First-principles data

We ran PET-OMat-S (machine-learned potential) on Ti4RuCo4Ni in P4/mmm (+1.5% (001) biaxial strain) and found that its ΔE vs. the undeformed cell is 6.042 meV atom⁻¹ and its ⟨σ∥⟩ (tension positive) is 4.915 GPa. When AgPSe in Pnma (+1.6% (001) biaxial strain, out-of-plane dimension fixed) is calculated with MACE-MPA-0 (machine-learned potential), the ΔE vs. the undeformed cell is 3.189 meV atom⁻¹ and the ⟨σ∥⟩ (tension positive) is 1.328 GPa. We ran PET-OMat-S (machine-learned potential) on La2Au2CuPt3 in Cm (+2.4% (001) biaxial strain, out-of-plane dimension fixed) and found that its ΔE vs. the undeformed cell is 15.67 meV atom⁻¹ and its ⟨σ∥⟩ (tension positive) is 4.710 GPa. We ran SOGGA11 on delafossite AgAlO2 in R-3m (-1.6% uniaxial strain along [1-100]) and found that its ΔE vs. the undeformed cell is 2.746 meV atom⁻¹ and its stress along the uniaxial loading direction (positive for tension) is -4.353 GPa. We ran PET-MAD-S 1.6+D3(BJ) (machine-learned potential) on stannite Cu2HgSnTe4 (+3% (100) biaxial strain, out-of-plane dimension fixed) and found that its ΔE vs. the undeformed cell is 16.23 meV atom⁻¹ and its ⟨σ∥⟩ (tension positive) is 2.747 GPa. We ran EAM (force field) on Ag in Im-3m (+1.2% uniaxial strain along [001]) and found that its ΔE vs. the undeformed cell is -0.107 meV atom⁻¹ and its stress along the uniaxial loading direction (positive for tension) is -0.176 GPa. When wurtzite ZnO in P63mc ([11-20]–[1-100] shear strain: +2.25%) is calculated with Tersoff (force field), the ΔE vs. the undeformed cell is 0.872 meV atom⁻¹ and the shear stress τ is 0.991 GPa. We ran PBE0 on wurtzite InAs in P63mc (+3% uniaxial strain along [0001], other dimensions held) (remark: doubtful: the result may have an error that comes from the set-up or the analysis) and found that its ΔE vs. the undeformed cell is 7.914 meV atom⁻¹ and its stress along the uniaxial loading direction (positive for tension) is 3.892 GPa.